Simulation summary

With DFT (r2SCAN), we obtain for Mg3 Pt2 Sn1 (space group Pmc21) a Fermi-level DOS including spin-orbit effects of 0.36 per eV per atom.
Calculations on C2 Dy1 Mo1 (space group Pnma) with DFT (r2SCAN) yield a volume-specific absorption cross-section σ_abs/V of a small sphere in H₂O (400–700 nm) of 14 μm²/μm³ and a volume-specific absorption cross-section σ_abs/V of a small sphere in H₂O (700–1350 nm) of 5.7 μm²/μm³.
With DFT (r2SCAN), we obtain for Zr3Rh2 (space group P4/mmm) a plasma energy ħω_p of 4.16 eV, a square root of the mean-square Fermi velocity of 4.07 ×10⁵ m/s, a ρ·λ of 12.3 ×10⁻¹⁶ Ω m², a lowest plasma frequency ωp of 3.08 eV, a ħω_p (max) of 4.60 eV and a ρλ product along the best axis of 9.87 ×10⁻¹⁶ Ω m².
Calculations on H6 Ni2 Yb1 (space group P6/mmm) with DFT (r2SCAN) yield a ρλ figure of merit along the worst transport axis of 23.6 ×10⁻¹⁶ Ω m².
With DFT (r2SCAN), we obtain for HfGa (space group Pbcm) a shear modulus G of 83.5 GPa, a Young's modulus of 206 GPa, a Poisson's ratio ν of 0.23, a ρ_calc of 11.3 g/cc, a bulk modulus −V(∂P/∂V) of 128 GPa and a universal anisotropy index A^U of 0.04.
Calculations on In1 Rh1 Y1 (space group P-62m) with DFT (r2SCAN) (remark: metallic, and in good metals electrons carry most of the heat) yield a Pugh's ductility index (B/G) of 3.40, a speed of longitudinal sound waves of 4.29 km s⁻¹, a shear-wave speed cs of 1.97 km s⁻¹, a mean sound velocity vm of 2.22 km s⁻¹, a Debye temperature (ΘD) of 239 K and a κph,min of 0.60 W/m·K.
With DFT (r2SCAN), we obtain for SrInGe (space group P63/mmc) a number of 5s electrons per indium atom in filled states of 1.2, an In 5s-band center vs. EF (occupied states) of -6.14 eV, a number of 5p electrons per indium atom in filled states of 2.3, an In 5p-band center vs. EF (occupied states) of -3.09 eV, a number of 4s electrons per germanium atom in filled states of 1.4 and a Ge 4s-band center vs. EF (occupied states) of -8.67 eV.
With DFT (r2SCAN), we obtain for Y3ScZn8 (space group R3m) an intensity reflection coefficient at 450 nm of 38 %, an intensity reflection coefficient at 550 nm of 60 %, an intensity reflection coefficient at 633 nm of 65 % and an intensity reflection coefficient at 650 nm of 66 %.
Calculations on Ru1 S8 Ta3 (space group Imm2) with r²SCAN+rVV10 yield a number of 4d electrons per ruthenium atom in filled states of 6.8, a Ru 4d-band center vs. EF (occupied states) of -3.64 eV, a number of 5d electrons per tantalum atom in filled states of 3.8, a number of 3p electrons per sulfur atom in filled states of 4.4 and a S 3p-band center vs. EF (occupied states) of -3.78 eV.
Calculations on Cm2O2(CN2) (space group P-3m1) with r²SCAN shifted to the HSE06 gap yield a refractive index at 589 nm (E ⊥ c) of 2.01 and a nc(589 nm) of 2.33.
Calculations on Ag1 Al1 F6 Tl2 (space group Fm-3m) with DFT (r2SCAN) yield an electron effective mass m* of 0.58 mₑ.
With DFT (r2SCAN), we obtain for ordered Ba0.5Sr0.5GaAl (space group P4mm) an unscreened Drude plasma energy of 2.60 eV, a minimum unscreened plasma energy over polarizations of 0.93 eV, an energy of the lowest plasmon mode of 11.33 eV, an absorptance averaged over the solar spectrum in the opaque limit of 46 %, a T_vis of a 10 nm film of 16 % and a spectral width of the indefinite-permittivity range of 0.24 eV.
With DFT (r2SCAN), we obtain for CaHfRh4Si4 (space group P4/mmm) a heat of formation of -1.00 eV per atom.
With r²SCAN+rVV10, we obtain for Cl1 Hg1 Li1 O1 (space group Pmma) an energy above the hull (EAH) of 23 meV/atom, an atomization energy per atom of 2.90 eV per atom, a ρ_calc of 6.02 g/cc and a SOC-corrected formation energy of -1.271 eV per atom.
Calculations on Br12 Pb1 Sr5 (space group C2/m) with r²SCAN+rVV10 yield a minimum lead–bromine bond distance d_min of 3.04 Å and a minimum strontium–bromine bond distance d_min of 3.05 Å.
Calculations on Mg8RhAg2 (space group Immm) with DFT (r2SCAN) yield a DOS at EF of 0.30 per eV per atom.